DFT results

With r²SCAN, we obtain for an O atom (neighbours Zn at 2.01 Å (which has 4 O), Zn at 2.10 Å (4 O), In at 2.13 Å (4 O), In at 2.28 Å (6 O); 2.85 Å from the defect) at an O vacancy (charge 0; the missing O was bonded to 1 In, 1 Ga and 2 Zn; nearest metals Ga at 1.6 Å, Zn at 1.8 Å, In at 2.2 Å, Zn at 2.6 Å and Ga at 3.5 Å) in amorphous InGaZnO4 of low density (5.53 g/cm³) (remark: such values missed their lab check; a learned potential made the glass) a nuclear quadrupole coupling constant C_Q of ¹⁷O of 2.31 MHz and a quadrupole asymmetry parameter η of 0.47.